Simulation summary

Task: estimate the HSEsol result for CdI2-type SnSe2.
Answer: theoretical bandgap 1.2 eV
Experiment gives SnSe2 (P-3m1) a band gap of 1.0 eV (CdI2 type (C6), indirect).

Q: What does SCAN+rVV10 give for SnReS4 (#8)?
A: The formation enthalpy is -0.3 eV atom⁻¹.

Task: estimate the PBEsol result for Sr2Mg3O5 (#71) (remark: doubtful).
Answer: m_h* (harmonic average over directions) 0.798 mₑ

Q: What does BEEF-vdW give for Al2SeSH2 (#1)?
A: The volume per atom is 22 A^3/atom.

Q: What does evGW0@PBEsol give for Be4HgS5 (#160)?
A: The theoretical bandgap is 2.2 eV.

Task: estimate the HISS result for Ti3MoIr2 (#65).
Answer: DOS within ~0.2 eV of E_F 0.118 states/eV per atom, polycrystalline shear modulus in the Voigt-Reuss-Hill approximation 142.8 GPa, Young's modulus (Voigt–Reuss–Hill average) 360.3 GPa, Poisson's ratio from the Hill-averaged bulk and shear moduli 0.262, longitudinal sound speed in the polycrystalline material 6.138 km s⁻¹ and aggregate shear-wave velocity V_S 3.487 km s⁻¹

Q: What does HSE12 give for SiGeC3 (#8)?
A: The m_e* is 0.56 mₑ.

Q: What does LDA give for K4SeTe (#166)?
A: The m_e* is 0.28 mₑ.

Task: estimate the HSE06 result for Nb2MoCu (#123).
Answer: theoretical bandgap 0.0 eV

Q: What does PBEsol+DMFT give for NbMnRuIr (#216) (+1% biaxial strain in the (111) plane, other dimensions held)?
A: The theoretical bandgap is 0.0 eV.

Task: estimate the PET-OMat-S (machine-learned potential) result for GeSi5 (#119) (-3% uniaxial strain along [110], other dimensions held).
Answer: total energy per atom referenced to zero strain 8.412 meV per atom and uniaxial stress σ (positive in tension) -4.342 GPa

Q: What does PBEsol give for Sr2CaAg (#99)?
A: The resistivity ρ at 300 K is 21 micro-ohm cm.

Task: estimate the MS0 result for Mg2SiGeO6 (#12).
Answer: volume per atom 9 A^3/atom

Task: estimate the r²SCAN-L result for BeO (P42/mnm) (-1% uniaxial strain along [001]).
Answer: total energy per atom referenced to zero strain 1.106 meV per atom and uniaxial stress σ (positive in tension) -4.316 GPa

Task: estimate the PBEsol result for Ge6SiC (#160) (-1% uniaxial strain along [0001]).
Answer: volume per atom 20 A^3/atom

Q: What does HISS give for Mg2SnHg3Se3Te3 (#8)?
A: The theoretical bandgap is 1.6 eV.